Computed values

Crystal & Case & Functional & Remark & Result \\
\hline
an isolated pair of neutral Kr and Cd atoms & lowest electronic state found, classical scattering by the repulsive part of the potential, by centre-of-mass energy & scalar-relativistic ωB97M-V & not checked against measurements & momentum-transfer cross section (at 100 eV) 4.94 Å²; momentum-transfer cross section (at 300 eV) 3.10 Å²; momentum-transfer cross section (at 1000 eV) 1.74 Å²; momentum-transfer cross section (at 3000 eV) 0.907 Å² \\
an isolated pair of neutral Cr and Tl atoms & lowest electronic state found, classical scattering by the repulsive part of the potential, by centre-of-mass energy & scalar-relativistic CCSD(T) & not checked against measurements; less sure, as one determinant describes the pair poorly & momentum-transfer cross section (at 100 eV) 4.85 Å² \\
pair of neutral F and I atoms in vacuum & lowest electronic state found, classical scattering, repulsive part of the potential, vs. center-of-mass energy & scalar-relativistic PBE0 & not checked against measurements & momentum-transfer cross section (at 100 eV) 3.24 Å²; momentum-transfer cross section (at 300 eV) 2.00 Å²; momentum-transfer cross section (at 1000 eV) 0.978 Å²; momentum-transfer cross section (at 3000 eV) 0.455 Å² \\
an isolated pair of neutral Na and Pt atoms & lowest electronic state found, classical scattering by the repulsive part of the potential, by centre-of-mass energy & scalar-relativistic MP2 & not checked against measurements & momentum-transfer cross section (at 100 eV) 3.66 Å² \\
pair of neutral I and Cs atoms in vacuum & lowest electronic state found, classical scattering, repulsive part of the potential, vs. center-of-mass energy & scalar-relativistic r2SCAN & not checked against measurements & momentum-transfer cross section (at 100 eV) 6.80 Å²; momentum-transfer cross section (at 300 eV) 4.09 Å²; momentum-transfer cross section (at 1000 eV) 2.21 Å²; momentum-transfer cross section (at 3000 eV) 1.15 Å² \\
pair of neutral Sc and Zn atoms in vacuum & lowest electronic state found, classical scattering, repulsive part of the potential, vs. center-of-mass energy & scalar-relativistic LDA & not checked against measurements & momentum-transfer cross section (at 100 eV) 3.41 Å²; momentum-transfer cross section (at 300 eV) 2.01 Å²; momentum-transfer cross section (at 1000 eV) 1.04 Å²; momentum-transfer cross section (at 3000 eV) 0.531 Å² \\
an isolated pair of neutral Cl atoms & lowest electronic state found, classical scattering by the repulsive part of the potential, by centre-of-mass energy & scalar-relativistic ωB97M-V & not checked against measurements & momentum-transfer cross section (at 100 eV) 3.30 Å²; momentum-transfer cross section (at 300 eV) 1.92 Å²; momentum-transfer cross section (at 1000 eV) 0.829 Å²; momentum-transfer cross section (at 3000 eV) 0.357 Å² \\
an isolated pair of neutral In and Sn atoms & lowest electronic state found, classical scattering by the repulsive part of the potential, by centre-of-mass energy & scalar-relativistic r2SCAN & not checked against measurements & momentum-transfer cross section (at 100 eV) 5.44 Å²; momentum-transfer cross section (at 300 eV) 3.58 Å²; momentum-transfer cross section (at 1000 eV) 2.02 Å²; momentum-transfer cross section (at 3000 eV) 1.10 Å² \\
pair of neutral B and Y atoms in vacuum & lowest electronic state found, classical scattering, repulsive part of the potential, vs. center-of-mass energy & scalar-relativistic CCSD(T) & not checked against measurements & momentum-transfer cross section (at 100 eV) 2.43 Å²; momentum-transfer cross section (at 300 eV) 1.35 Å²; momentum-transfer cross section (at 1000 eV) 0.597 Å²; momentum-transfer cross section (at 3000 eV) 0.247 Å² \\
an isolated pair of neutral Xe and Lu atoms & lowest electronic state found, classical scattering by the repulsive part of the potential, by centre-of-mass energy & scalar-relativistic ωB97M-V & not checked against measurements & momentum-transfer cross section (at 100 eV) 6.03 Å²; momentum-transfer cross section (at 300 eV) 3.74 Å²; momentum-transfer cross section (at 1000 eV) 2.09 Å²; momentum-transfer cross section (at 3000 eV) 1.17 Å² \\
pair of neutral N and S atoms in vacuum & lowest electronic state found, classical scattering, repulsive part of the potential, vs. center-of-mass energy & scalar-relativistic CCSD(T) & not checked against measurements & momentum-transfer cross section (at 100 eV) 2.00 Å²; momentum-transfer cross section (at 300 eV) 1.10 Å²; momentum-transfer cross section (at 1000 eV) 0.446 Å²; momentum-transfer cross section (at 3000 eV) 0.174 Å² \\
pair of neutral C and Mg atoms in vacuum & lowest electronic state found, classical scattering, repulsive part of the potential, vs. center-of-mass energy & scalar-relativistic Hartree-Fock & not checked against measurements & momentum-transfer cross section (at 100 eV) 1.72 Å²; momentum-transfer cross section (at 300 eV) 0.836 Å²; momentum-transfer cross section (at 1000 eV) 0.340 Å²; momentum-transfer cross section (at 3000 eV) 0.116 Å² \\
pair of neutral P and Pd atoms in vacuum & lowest electronic state found, classical scattering, repulsive part of the potential, vs. center-of-mass energy & scalar-relativistic MP2 & not checked against measurements & momentum-transfer cross section (at 100 eV) 3.61 Å²; momentum-transfer cross section (at 300 eV) 2.30 Å²; momentum-transfer cross section (at 1000 eV) 1.19 Å²; momentum-transfer cross section (at 3000 eV) 0.575 Å² \\
an isolated pair of neutral V and Co atoms & lowest electronic state found, classical scattering by the repulsive part of the potential, by centre-of-mass energy & scalar-relativistic CCSD(T) & not checked against measurements; a point of its curve is missing; less sure, as one determinant describes the pair poorly & momentum-transfer cross section (at 100 eV) 2.88 Å²; momentum-transfer cross section (at 300 eV) 1.81 Å²; momentum-transfer cross section (at 1000 eV) 0.999 Å²; momentum-transfer cross section (at 3000 eV) 0.520 Å² \\
pair of neutral Rb and Ag atoms in vacuum & lowest electronic state found, classical scattering, repulsive part of the potential, vs. center-of-mass energy & scalar-relativistic MP2 & not checked against measurements & momentum-transfer cross section (at 100 eV) 4.79 Å²; momentum-transfer cross section (at 300 eV) 3.07 Å²; momentum-transfer cross section (at 1000 eV) 1.75 Å²; momentum-transfer cross section (at 3000 eV) 0.912 Å² \\
pair of neutral Cu and Ta atoms in vacuum & lowest electronic state found, classical scattering, repulsive part of the potential, vs. center-of-mass energy & scalar-relativistic CCSD(T) & not checked against measurements; less sure, as one determinant describes the pair poorly & momentum-transfer cross section (at 100 eV) 4.10 Å²; momentum-transfer cross section (at 300 eV) 2.68 Å² \\
pair of neutral B and Sc atoms in vacuum & lowest electronic state found, classical scattering, repulsive part of the potential, vs. center-of-mass energy & scalar-relativistic r2SCAN & not checked against measurements & momentum-transfer cross section (at 100 eV) 1.88 Å²; momentum-transfer cross section (at 300 eV) 1.02 Å²; momentum-transfer cross section (at 1000 eV) 0.414 Å²; momentum-transfer cross section (at 3000 eV) 0.159 Å² \\
an isolated pair of neutral Sr and W atoms & lowest electronic state found, classical scattering by the repulsive part of the potential, by centre-of-mass energy & scalar-relativistic r2SCAN & not checked against measurements & momentum-transfer cross section (at 100 eV) 5.03 Å²; momentum-transfer cross section (at 300 eV) 3.25 Å²; momentum-transfer cross section (at 1000 eV) 1.85 Å²; momentum-transfer cross section (at 3000 eV) 1.02 Å² \\
pair of neutral Ar and Hg atoms in vacuum & lowest electronic state found, classical scattering, repulsive part of the potential, vs. center-of-mass energy & scalar-relativistic PBE0 & not checked against measurements & momentum-transfer cross section (at 100 eV) 4.59 Å²; momentum-transfer cross section (at 300 eV) 2.79 Å²; momentum-transfer cross section (at 1000 eV) 1.52 Å²; momentum-transfer cross section (at 3000 eV) 0.782 Å² \\
pair of neutral Sc and Mo atoms in vacuum & lowest electronic state found, classical scattering, repulsive part of the potential, vs. center-of-mass energy & scalar-relativistic r2SCAN & not checked against measurements & momentum-transfer cross section (at 100 eV) 3.79 Å²; momentum-transfer cross section (at 300 eV) 2.40 Å²; momentum-transfer cross section (at 1000 eV) 1.32 Å²; momentum-transfer cross section (at 3000 eV) 0.652 Å² \\
an isolated pair of neutral F and Sc atoms & lowest electronic state found, classical scattering by the repulsive part of the potential, by centre-of-mass energy & scalar-relativistic Hartree-Fock & not checked against measurements & momentum-transfer cross section (at 100 eV) 2.23 Å²; momentum-transfer cross section (at 300 eV) 1.28 Å²; momentum-transfer cross section (at 1000 eV) 0.615 Å²; momentum-transfer cross section (at 3000 eV) 0.250 Å² \\
an isolated pair of neutral In and Lu atoms & lowest electronic state found, classical scattering by the repulsive part of the potential, by centre-of-mass energy & scalar-relativistic MP2 & not checked against measurements & momentum-transfer cross section (at 100 eV) 5.39 Å² \\
pair of neutral B and Br atoms in vacuum & lowest electronic state found, classical scattering, repulsive part of the potential, vs. center-of-mass energy & scalar-relativistic MP2 & not checked against measurements & momentum-transfer cross section (at 100 eV) 2.35 Å²; momentum-transfer cross section (at 300 eV) 1.25 Å²; momentum-transfer cross section (at 1000 eV) 0.551 Å²; momentum-transfer cross section (at 3000 eV) 0.221 Å² \\
pair of neutral In and Ba atoms in vacuum & lowest electronic state found, classical scattering, repulsive part of the potential, vs. center-of-mass energy & scalar-relativistic CCSD(T) & not checked against measurements & momentum-transfer cross section (at 100 eV) 5.97 Å²; momentum-transfer cross section (at 300 eV) 3.73 Å²; momentum-transfer cross section (at 1000 eV) 2.11 Å²; momentum-transfer cross section (at 3000 eV) 1.13 Å² \\